Calculated properties

Formula & Space group & Case & Method & Remark & Result & expt. \\
\hline
Cd2Zn2S2TeSe & P4/mmm, No. 123 & - & r²SCAN & - & V/N 21.3 Å^3/atom & - \\
diamond (C) & - & - & HSE06@PBE & - & calculated band gap 5.25 eV & band gap = 5.47 eV (diamond II) \\
InWBa2O6 & Fm-3m, No. 225 & lattice fixed to that of Ba2WAlO6 & GGA-PBEsol & - & polycrystalline Poisson's ratio ν (Hill average) 0.330; longitudinal acoustic velocity (polycrystalline average) 6.873 km s⁻¹; polycrystalline shear wave velocity 3.462 km s⁻¹; Debye characteristic temperature from elastic data 500.8 K & - \\
Fe3B2 & P4/mbm, No. 127 & under 6 GPa pressure & GGA-PBEsol & - & unit cell dimension a 5.401 Å; c lattice constant 2.809 Å; crystallographic density Dx 7.668 g/cm^3; average nearest-neighbor distance 2.019 Å & - \\
SnSe & P-6m2, No. 187 & - & GGA-PBEsol & - & Debye characteristic temperature from elastic data 169.2 K & SnSe (Pnma): Debye temperature = 142 K (300 K, from elastic constants, derived from sound speeds along b, ultrasonic pulse-echo) \\
PbCdCu2SeS3 & P1, No. 1 & - & SevenNet-l3i5 (machine-learned potential) & - & V/N 23.4 Å^3/atom & - \\
BiGa2Sr2 & Cmmm, No. 65 & +3% equibiaxial strain in (001) & r²SCAN & - & V/N 30.3 Å^3/atom & - \\
PdNaCsSi2 & P-6m2, No. 187 & - & r²SCAN & without LO-TO splitting & highest optical phonon frequency at Γ 675 cm^-1 & - \\